Calculated properties

formula  symmetry  system  theory  result  experiment
TiNiCuCd  P4mm  -  DFT-PBE  density 7.791 g/cm³; mean distance to the nearest neighbour 2.606 Å; lattice constant a 3.118 Å; lattice constant c 6.192 Å; mean distance from the Cd site to its 14 nearest neighbours 2.951 Å  -
CO2 (carbon dioxide)  P42/mnm  at 4.5 GPa  DFT-PBE  density 2.789 g/cm³; mean distance to the nearest neighbour 1.464 Å; mean distance from the C site to its 6 nearest neighbours 1.691 Å  CO2 (dry ice, Pa-3) at ambient pressure: density = 1560 kg/m³
InB7N8  Amm2  -  rev-vdW-DF2  density 3.222 g/cm³; mean distance to the nearest neighbour 1.482 Å; lattice constant a 2.596 Å; lattice constant b 12.82 Å; lattice constant c 9.373 Å; mean distance from the In site to its 3 nearest neighbours 1.910 Å  -
ZrVS2Se2  P-3m1  -  PBE+D3(BJ)  density 5.040 g/cm³; mean distance to the nearest neighbour 2.529 Å; lattice constant a 3.491 Å; lattice constant c 11.37 Å; mean distance from the V site to its 6 nearest neighbours 2.410 Å  -
GeTiSe4  Cmmm  -  DFT-PBE  density 5.080 g/cm³; mean distance to the nearest neighbour 2.542 Å; lattice constant a 8.553 Å; lattice constant b 8.786 Å; lattice constant c 3.797 Å; mean distance from the Se site to its 3 nearest neighbours 2.576 Å  -
Zr2GeSiO8  Cmm2  -  DFT-PBE  density 5.213 g/cm³; mean distance to the nearest neighbour 1.890 Å; lattice constant a 6.507 Å; lattice constant b 6.558 Å; lattice constant c 6.138 Å; mean distance from the Zr site to its 6 nearest neighbours 2.099 Å  -
FeCoB  Ima2  -  DFT-PBEsol  density 8.136 g/cm³; mean distance to the nearest neighbour 2.104 Å; lattice constant a 4.148 Å; lattice constant b 4.976 Å; lattice constant c 4.968 Å; mean distance from the Co site to its 15 nearest neighbours 2.446 Å  -
ordered Ti0.5Zr0.5O2  R-3m  -  DFT-PBEsol  density 5.628 g/cm³; mean distance to the nearest neighbour 2.088 Å; lattice constant a 3.515 Å; lattice constant c 16.80 Å; mean distance from the Ti site to its 8 nearest neighbours 2.100 Å  Ti0.5Zr0.5O2 (orthorhombic, Pbcn): density = 5.15 g/cm³ (theoretical density from unit cell)
TaMoB2  R-3m  -  DFT-PBE  density 10.69 g/cm³; mean distance to the nearest neighbour 2.250 Å; lattice constant a 3.195 Å; lattice constant c 15.73 Å; mean distance from the Mo site to its 6 nearest neighbours 2.237 Å  -
Al3Sb2P  I-4m2  -  DFT-PBE  density 3.670 g/cm³; mean distance to the nearest neighbour 2.564 Å; lattice constant a 4.240 Å; lattice constant c 17.89 Å; mean distance from the P site to its 4 nearest neighbours 2.469 Å  -
Tl2LiInCl6  P-3m1  -  DFT-PBE  density 4.324 g/cm³; mean distance to the nearest neighbour 2.704 Å; lattice constant a 7.201 Å; lattice constant c 6.356 Å; mean distance from the Li site to its 6 nearest neighbours 2.614 Å  -
luzonite AlGa3As4  P-43m  -  DFT-PBE  density 4.658 g/cm³; mean distance to the nearest neighbour 2.488 Å; lattice constant a 5.759 Å; mean distance from the Al site to its 4 nearest neighbours 2.483 Å  -
MnFeCoSn  F-43m  -1.5% uniaxial strain along [110]  DFT-PBEsol  density 9.467 g/cm³; mean distance to the nearest neighbour 2.529 Å; shortest distance from Mn to its first shell of neighbours 2.526 Å; longest distance from Mn to its first shell of neighbours 2.559 Å; mean transverse strain 0.504 %  -
HfVGe2  R-3m  -  DFT-PBE  density 8.677 g/cm³; mean distance to the nearest neighbour 2.577 Å; lattice constant a 3.714 Å; lattice constant c 18.01 Å; mean distance from the V site to its 6 nearest neighbours 2.534 Å  -
ordered Na0.25Rb0.75H  C2  -  DFT-r2SCAN  density 2.500 g/cm³; mean distance to the nearest neighbour 2.732 Å; lattice constant a 8.086 Å; lattice constant b 16.29 Å; lattice constant c 6.929 Å; β of the conventional cell 124.4 °  -
ScInY2O6  R3  -  DFT-PBEsol  density 5.498 g/cm³; mean distance to the nearest neighbour 2.123 Å; lattice constant a 5.586 Å; lattice constant c 14.54 Å; mean distance from the Y site to its 6 nearest neighbours 2.279 Å  -
Zr4S3Se3Te2  Pm  -  PBE+D3(BJ)  density 5.364 g/cm³; mean distance to the nearest neighbour 2.633 Å; lattice constant a 6.344 Å; lattice constant b 3.663 Å; lattice constant c 12.70 Å; β of the conventional cell 90.75 °  -
cubic lanthanum titanium trioxide  -  +1.2% biaxial strain in the (001) plane  DFT-r2SCAN  density 6.304 g/cm³; mean distance to the nearest neighbour 2.133 Å; shortest distance from La to its first shell of neighbours 2.786 Å; longest distance from La to its first shell of neighbours 2.816 Å; strain normal to the (001) plane -0.966 %  -
LaInSeTe  R3m  -  DFT-PBEsol  density 5.841 g/cm³; mean distance to the nearest neighbour 3.112 Å; lattice constant a 4.423 Å; lattice constant c 23.17 Å; mean distance from the Se site to its 3 nearest neighbours 2.970 Å  -
rock-salt strontium oxide  -  -  DFT-r2SCAN  density 5.010 g/cm³; mean distance to the nearest neighbour 2.580 Å; lattice constant a 5.160 Å; mean distance from the Sr site to its 6 nearest neighbours 2.580 Å  density = 5.1 g/cm³ (cubic, 298 K), a = 5.14 Å
WTiS3Te  P3m1  -  PBE+D3(BJ)  density 6.566 g/cm³; mean distance to the nearest neighbour 2.470 Å; lattice constant a 3.243 Å; lattice constant c 12.65 Å; mean distance from the Ti site to its 6 nearest neighbours 2.592 Å  -
SbVF8  C2/m  -  PBE+D3(BJ)  density 3.954 g/cm³; mean distance to the nearest neighbour 1.910 Å; lattice constant a 9.144 Å; lattice constant b 4.074 Å; lattice constant c 8.114 Å; β of the conventional cell 115.5 °  -
ordered Hf0.25Zr0.75N  Cmmm  -  DFT-PBE  density 8.773 g/cm³; mean distance to the nearest neighbour 2.273 Å; lattice constant a 6.485 Å; lattice constant b 9.162 Å; lattice constant c 3.238 Å; mean distance from the Zr site to its 6 nearest neighbours 2.303 Å  -
Li2AgTaO4  P-6m2  -  DFT-PBEsol  density 5.955 g/cm³; mean distance to the nearest neighbour 1.996 Å; lattice constant a 3.496 Å; lattice constant c 9.659 Å; mean distance from the Ta site to its 5 nearest neighbours 1.974 Å  -
chalcopyrite copper gallium diselenide  -  -  DFT-PBEsol  density 5.616 g/cm³; mean distance to the nearest neighbour 2.397 Å; lattice constant a 5.575 Å; lattice constant c 11.08 Å; mean distance from the Se site to its 4 nearest neighbours 2.409 Å  density = 5.57 g/cm³ (chalcopyrite, X-ray density, X-ray diffraction), a = 5.604, c = 11.089 Å (chalcopyrite)
double perovskite Ba2YBiO6  Fm-3m  -  DFT-PBEsol  density 7.065 g/cm³; mean distance to the nearest neighbour 2.289 Å; lattice constant a 8.566 Å; mean distance from the Bi site to its 6 nearest neighbours 2.092 Å  a = 8.568 Å (cubic ordered perovskite)
LiTlIn2C2  P-6m2  -  DFT-PBEsol  density 7.321 g/cm³; mean distance to the nearest neighbour 2.214 Å; lattice constant a 3.532 Å; lattice constant c 9.763 Å; mean distance from the Li site to its 12 nearest neighbours 2.573 Å  -
Mn5Si3-type Zr5Si3  P63/mcm  -  DFT (LDA)  density 6.073 g/cm³; mean distance to the nearest neighbour 2.712 Å; lattice constant a 7.894 Å; lattice constant c 5.475 Å; mean distance from the Zr site to its first shell of neighbours 2.802 Å  density = 5.82 g/cm³, a = 7.886 Å (hexagonal)
Mn2ZnCoGe2  P-6m2  -  DFT-PBEsol  density 8.352 g/cm³; mean distance to the nearest neighbour 2.431 Å; lattice constant a 4.099 Å; lattice constant c 5.185 Å; mean distance from the Zn site to its 11 nearest neighbours 2.593 Å  -
B2 TiZn  -  -  DFT-PBE  density 6.034 g/cm³; mean distance to the nearest neighbour 2.725 Å; lattice constant a 3.147 Å; mean distance from the Ti site to its 8 nearest neighbours 2.725 Å  a = 3.146 Å (B2 (CsCl type))
PtSn2  I4/mmm  -  PBE+D3(BJ)  density 11.13 g/cm³; mean distance to the nearest neighbour 2.877 Å; lattice constant a 3.255 Å; lattice constant c 12.18 Å; mean distance from the Sn site to its 4 nearest neighbours 2.877 Å  -
TaSnS4  P-3m1  -  r²SCAN+D3(BJ)  density 5.639 g/cm³; mean distance to the nearest neighbour 2.530 Å; lattice constant a 3.442 Å; lattice constant c 24.56 Å; mean distance from the Sn site to its 6 nearest neighbours 2.561 Å  -